Crystal & Space group & System & Method & Remark & Result \\
\hline
aqueous conversion of [Ti(HCO3)(OH)3(H2O)2] (distorted octahedral, singlet, ligand bound by 1 O, protonated at O) to [TiO(HCO3)(OH)(H2O)2] (square pyramidal, singlet, ligand bound by 1 O, protonated at O) & - & balanced by liquid water; ligand, in any protonation state: carbonate & LC-ωPBE-D3(BJ)/SMD//B3LYP-D4 with no outer waters & not checked against measurements & ΔG°(25 °C) 2.3 kJ mol⁻¹ \\
gaseous Rh(O)H⁺ & - & cation of: hydridooxorhodium & ωB97M-V//ωB97X-D3(BJ) & - & ground-state multiplicity 4 \\
gaseous MoCpMe2⁻ & - & triplet, anion of: (cyclopentadienyl)dimethylmolybdenum & B2GP-PLYP-D3(BJ)//ωB97X-D3(BJ) & a ground state's spin is unsure & E$_{el}$(quintet) − E$_{el}$(triplet) 0.19 eV \\
hydroxylated α-Al2O3(0001), with 15.3 bridging OH per nm² & - & reaction O-H* + MoCl5 → O-MoCl4* + HCl (first ligand exchange), 1.37 nm² cell & transition-state theory on HSE06-D3(BJ)//r2SCAN+rVV10 & r2SCAN+rVV10 missed its lab check on barriers & log10 of the rate coefficient in s⁻¹ for the barrier crossing out of an intermediate at 100 °C 7.3; log10 of the rate coefficient in s⁻¹ for the barrier crossing out of an intermediate at 200 °C 8.7; log10 of the rate coefficient in s⁻¹ for the barrier crossing out of an intermediate at 300 °C 9.6; log10 of the rate coefficient in s⁻¹ for the barrier crossing out of an intermediate at 400 °C 10.2 \\
2H-moly disulfide & - & F dopant on a S site & r2SCAN+rVV10 with HSE06 band edges & this method missed its lab check on levels & zero-phonon line energy E$_{ZPL}$ for capture of an electron by the defect with charge +1 0.74 eV; relaxation energy E$_{rel}$ (electron capture, initial charge +1) 0.29 eV; mean phonon energy ħω for electron capture at q = +1 28 meV; lower bound on the electron–phonon coupling strength (Huang–Rhys S) for electron capture at defect charge +1 10.5; classical activation energy for non-radiative electron capture by a centre of charge +1 0.18 eV; emission FWHM at 300 K for electron capture in charge state +1 0.30 eV \\
H$_2$_ad → 2 H_ad on Mo(110) with a preadsorbed Br layer of 6.2 atoms nm⁻² & - & 1.12 nm² of surface per periodic cell & RPBE//rev-vdW-DF2 & not checked against measurements & reaction energy at infinite separation of the adsorbed species -0.89 eV \\
a-In-Ga-O (cation ratio In:Ga = 3:1) & - & Ga atom (with a share of the trapped electrons; neighbours O at 1.86, 1.87 and 1.99 Å; nearest metal In at 2.79 Å; 1.6 Å from the defect) at an O vacancy (charge 0; the missing O was bonded to 3 In and 1 Ga; nearest metals Ga at 1.6 Å, In at 1.9 Å, In at 2.4 Å, In at 2.5 Å and In at 3.7 Å) & LAK ΔSCF on r2SCAN geometries & not checked against measurements; a learned potential made the glass & E$_B$(Ga 2p) − ⟨E$_B$(Ga 2p, defect-free film)⟩ -0.12 eV \\
tetragonal (P42/nmc) ZrO2 with Ni on 9.38% of the cation sites and compensating vacancies on 4.69% of the O sites & - & stress-free, one quasi-random Zr29Ni3O61 cell & DFT (PBEsol) & the same calculation in r2SCAN+rVV10 missed its lab check & average low-frequency dielectric constant at constant strain 36.3; lowest principal static dielectric constant at constant strain 28.1; intermediate principal static dielectric constant (strain-clamped) 34.4; largest principal static relative permittivity ε^S 46.3 \\
clean (0001) surface of cobalt & - & surface Co atom (bonded to 9 Co, and to O of the adsorbate; 0.1 Å above the adsorbate-free surface's top heavy atom; one of 4 alike) beside reacted H2O2 (split into 2 × OH (on Co)), adsorbed at a surface density of 1.19 × 10¹⁴ per cm² & RPBE ΔSCF on r2SCAN+rVV10 geometries & its calibration, in a metal, may not carry over; other products may be lower; about the mean of a spin-split line & Co 2p3/2 core-level binding energy relative to E$_F$ (calibrated against one experimental peak) 778.14 eV \\
additional lithium atom in an amorphous Si-rich SiN:H matrix with 13 atomic percent hydrogen & - & q = +1 e, averaged over the simulation cells & HSE06 on r2SCAN geometries & not checked against measurements; the glass is a bond-switching model & barrier for 10 Å migration out of its deepest site 1.51 eV \\
activated complex in the gas-phase protolytic reaction between Ir(CH$_2$CHCH$_2$)(CO)$_3$ and HCl that yields IrCl(CO)$_3$ and CH$_3$CHCH$_2$ & - & S = 0 pathway & ωB97X-D3(BJ) & - & d(H–C) of the forming bond 1.43 Å; Mayer bond order of the incipient H···C bond 0.41 \\
amorphous SiO$_2$ with 4.1 OH/nm² & - & PH3 adsorbed, cell footprint 1.45 nm² & transition-state theory on ωB97M-V//r2SCAN+rVV10 & not checked against measurements; one patch of a glass that a learned potential made; the slab has a lower form & Arrhenius parameter E$_a$ of molecular desorption at 250 °C 0.34 eV; lg(k$_{des}$/s⁻¹), molecular desorption, T = 150 °C 10.7; lg(k$_{des}$/s⁻¹), molecular desorption, T = 250 °C 11.5; lg(k$_{des}$/s⁻¹), molecular desorption, T = 350 °C 12.0; lg(k$_{des}$/s⁻¹), molecular desorption, T = 450 °C 12.3 \\
C$_6$H$_6$ on γ-phase TiAl(110) with Al termination & - & 1.83 nm² of surface per periodic cell & optB88-vdW//rev-vdW-DF2 & not checked against measurements & average E$_{ads}$ at 0.5 adsorbates/nm², negative for exothermic adsorption -0.56 eV; average E$_{ads}$ at 1.1 adsorbates/nm², negative for exothermic adsorption -0.58 eV; average E$_{ads}$ at 1.6 adsorbates/nm², negative for exothermic adsorption -0.59 eV; average E$_{ads}$ at 2.2 adsorbates/nm², negative for exothermic adsorption -0.61 eV; average E$_{ads}$ at 2.7 adsorbates/nm², negative for exothermic adsorption -0.59 eV \\
layered hexagonal (held flat) Al0.83Sc0.17N with Lu on 12.5% of the cation sites & - & stress-free, one quasi-random Al34Sc8Lu6N48 cell & DFT (PBEsol) & not checked against measurements & relative energy with respect to the wurtzite phase 86.3 meV per formula unit \\
AlN(10-10), with one F on each top Al and one H on each top N, after adsorbing 4.3 HF per nm² & - & simulation cell with a 0.93 nm² cross-section parallel to the surface & r2SCAN+rVV10 & a rebuilt layer, which a real surface needn't reach & mean q$_{Bader}$(N) before modification, lifted surface N bonded to 2 added H atoms -2.09 e; ⟨q$_{Bader}$⟩ after modification, lifted surface N bonded to 2 added H -1.25 e; avg. N–Al backbond length, pre-modification (only bonds left intact, raised surface N with 2 added H attached) 1.893 Å; average post-modification N–Al bond distance over the unbroken backbonds of lifted surface N coordinated to 2 added H 1.995 Å \\
near-interface regular oxygen atom, a-Al$_2$O$_3$ on a-InGaZn$_4$O$_7$ & - & 0.2 Å into the amorphous InGaZn4O7 from interface 2, total charge +1, reaction: O-H → H on another O, sought towards the channel's middle & r2SCAN + harmonic transition-state theory & one path at one site in one model; only H's modes are counted, with one too many at the saddle; no tunnelling; not checked against measurements & k$_H$/k$_D$ for the forward reaction at 125 °C 1.2; k$_H$/k$_D$ for the forward reaction at 400 °C 1.1; k$_r$,H/k$_r$,D at 125 °C 1.2; k$_r$,H/k$_r$,D at 400 °C 1.1 \\
one Ni atom on free-standing pristine monolayer h-BN, at 4% biaxial tension & - & - & HSE06+rVV10 on r2SCAN+rVV10 geometries & not checked against measurements & activation energy for penetration of the sheet from the site where it lands 3.79 eV \\
amorphous indium gallium zinc oxide with an atomic ratio of In:Ga:Zn = 10:1:1 & - & O atom (bonded to 3 In; 3.77 Å from the defect) at interstitial H (charge -1; as a hydroxyl; nearest metals In at 2.4 Å, In at 2.5 Å, In at 2.5 Å, In at 2.6 Å and In at 3.1 Å) & HSE06 on r2SCAN geometries & such values missed their lab check; a learned potential made the glass; it may ionize in a larger cell; metals trap two of the electrons, and in HSE06 such forms are almost never as stable as charge +1; includes a lasting rearrangement of the glass & ¹⁷O QCC (C_Q) 4.17 MHz \\
amorphous indium gallium zinc oxide with an atomic ratio of In:Ga:Zn = 2:3:1 & - & In atom (neighbours O at 2.10, 2.11, 2.13, 2.15, 2.26 and 2.29 Å; nearest metal Zn at 2.81 Å; 4.74 Å from the defect) at an O vacancy (charge +1; the missing O was bonded to 1 In, 1 Ga and 2 Zn; nearest metals Zn at 1.9 Å, Zn at 1.9 Å, Ga at 2.0 Å, In at 2.4 Å and In at 3.3 Å) & LAK on r2SCAN geometries & not checked against measurements; a learned potential made the glass; the structure isn't a minimum in HSE06; the isotropic part lacks core polarization; this form is never the stable one in HSE06 & isotropic hyperfine parameter a for In-115 51.2 MHz; weakest principal hyperfine coupling to the indium-115 nucleus 49.0 MHz; ¹¹⁵In hyperfine interaction along the principal axis of second-strongest coupling 49.3 MHz; largest-magnitude principal value of the ¹¹⁵In hyperfine tensor 55.3 MHz \\
amorphous indium gallium zinc oxide with an atomic ratio of In:Ga:Zn = 1:2:1 & - & Ga atom (neighbours O at 1.82, 1.82, 1.85 and 1.86 Å; nearest metal In at 2.81 Å; 2.46 Å from the defect) at interstitial H (charge 0; as unbonded H; nearest metals Zn at 2.3 Å, Ga at 2.5 Å, Zn at 2.7 Å, Ga at 2.7 Å and In at 2.7 Å) & DFT (r2SCAN) & a learned potential made the glass; this method's Ga and In couplings were 30 to 70% too small in two measured radicals; the isotropic part lacks core polarization; this form is never the stable one in HSE06 & isotropic ⁶⁹Ga hyperfine interaction A$_{iso}$ -51.8 MHz; ⁶⁹Ga principal HFCC (smallest in magnitude) -50.0 MHz; ⁶⁹Ga hyperfine coupling A$_{yy}$ (intermediate-magnitude principal value) -51.4 MHz; principal ⁶⁹Ga HFCC (largest in magnitude) -54.0 MHz \\
(2×1)-reconstructed Si$_{0.5}$Ge$_{0.5}$(100) surface with each dimer atom terminated by one hydrogen atom & - & etch step (*Ge)2(*GeH)Si(OH) + H2O(g) → (*Ge)(*GeH)Si(OH)2 + *GeH (H2O breaking the Si-Ge back bond), reacting Si: initial d(Si-O) = 1.66 Å, d(Si-Ge) = 2.39, 2.39, 2.46 Å, 2.39 Å bond broken, 1.22 nm² supercell & HSE06-D3(BJ)//r2SCAN+rVV10 & not checked against measurements; one random arrangement of the alloy & binding energy of the reactant to the surface (negative if bound) -0.50 eV; ΔE$_{rxn}$ from isolated reactants to product -0.20 eV; E(product) − E(separated reactants) at the best site found -0.25 eV \\
bare RuAl(110) & - & surface Al atom (bonded to 6 Ru and 3 Al, and to C of the adsorbate; level with the adsorbate-free surface's top heavy atom) beside reacted CF (split into C (on Al and Ru) and F (on Al and Ru)), coverage 1.00 per nm² & PBEsol ΔSCF on r2SCAN+rVV10 geometries & its lab check passed, but had no case like this; its calibration, in a metal, may not carry over; other products may be lower & Al 2p3/2 core-level binding energy relative to E$_F$ (calibrated against one experimental peak) 72.21 eV \\
*CHCHCCCH$_2$CHC → *CCHCH$_2$CCCHC + *H over Ir(111) & - & - & rev-vdW-DF2 & this method missed its lab check & activation barrier relative to the adsorbed reactant 0.81 eV \\
solid Sn(C12H28NP2Te2)2 (C12H28NP2Te2 has SMILES CC(C)P(=[Te])(N=P([Te-])(C(C)C)C(C)C)C(C)C) & - & C2/c molecular crystal with 4 formula units in the primitive unit cell & r2SCAN+rVV10//rev-vdW-DF2 & the same calculation in rev-vdW-DF2 missed its lab check on differences between like compounds & vibrationless sublimation energy Δ$_{sub}$E at 0 K 223.8 kJ mol⁻¹; estimated sublimation enthalpy ΔH$_{sub}$ at 298 K (static ΔE$_{sub}$ − 2RT) 218.8 kJ mol⁻¹ \\
the gas-phase dissociation FeF2 → FeF + F & - & - & B2GP-PLYP-D3(BJ)//ωB97X-D3(BJ) & not checked against measurements; a ground state's spin is unsure & bond dissociation energy at 0 K 5.69 eV \\
moly disilicide (MoSi$_2$) & I4/mmm, tetragonal & C11b, [100](011) shear, all other σ$_{ij}$ = 0 & DFT (r2SCAN) & past the first instability in r2SCAN & shortest Mo–Si bond length at peak stress among bonds present in the unstrained crystal 2.47 Å; d$_{max}$(Mo–Si) at peak stress over pairs that are neighbors at zero strain 2.93 Å; smallest silicon–silicon separation at maximum stress between atoms that were neighbours at zero strain 2.46 Å; maximum Si-Si distance at maximum stress among pairs that are neighbors at zero strain 2.85 Å \\
hydroxylated monoclinic ZrO$_2$ ($\bar{1}$11) facet with 4.5 μ-OH groups per nm² & - & surface Zr atom (bonded to 6 O, and to Cl of the adsorbate; 1.6 Å below the adsorbate-free surface's top heavy atom) beside reacted Cl2 (split into Cl (on Zr) and ClHO (with OH from the slab, on Zr)), adsorbed at a surface density of 0.75 × 10¹⁴ per cm² & HSE06 ΔSCF on r2SCAN+rVV10 geometries & its lab check passed, but had no case like this; its calibration, in a metal, may not carry over; other products may be lower; less sure for a transition metal in a compound & Zr 3d5/2 XPS peak position on a binding-energy scale zeroed at the adsorbate-free surface's vacuum level and calibrated with one measured line 185.83 eV \\
Si$_{36}$N$_{22}$C$_{28}$H$_{54}$ model of a-SiCN:H at 39 at% H & - & reaction Si-C + NH3 → Si-NH2 + H-C of one molecule with one Si-C bond, 3 typical bonds, averaged & rev-vdW-DF2 on r2SCAN+rVV10 geometries & barely checked against measurements; the glass is a bond-switching model; probably about 0.2 eV too low, to judge by coupled cluster on molecules & ΔE‡ (relative to the separated gas molecule and glass) 2.91 eV; activation energy relative to the molecule's lowest-energy state next to the bond 3.09 eV \\
fragmentation of gaseous LuCl$_3$⁺ to LuCl$_2$⁺ and a neutral Cl atom & - & - & ωB97M-V//ωB97X-D3(BJ) & not checked against measurements & dissociation energy (T = 0 K) 1.41 eV \\
IrI3 on the Al/Ir-terminated (110) surface of IrAl & - & - & detailed balance with unit sticking on rev-vdW-DF2 & this method missed its lab check on binding energies; some starts fell apart, so it may be short-lived & log₁₀ of the desorption rate coefficient in s⁻¹ at 200 °C -43.1; log₁₀ of the desorption rate coefficient in s⁻¹ at 300 °C -32.3; log₁₀ of the desorption rate coefficient in s⁻¹ at 400 °C -24.8 \\
zinc telluride (ZnTe) & F$\bar{4}$3m, cubic & antiphase boundary on (110), n = 10×10²⁰ cm⁻³ & DFT (r2SCAN) & - & dilatation normal to the fault plane 0.207 Å \\
gas-phase dissociative ionization e⁻ + CuCp(py) → Cu(py) + Cp⁺ + 2 e⁻ & - & py: pyridine & r2SCAN-D4//ωB97X-D3(BJ) & not checked against measurements & thermochemical threshold E$_{th}$(0 K) 11.51 eV \\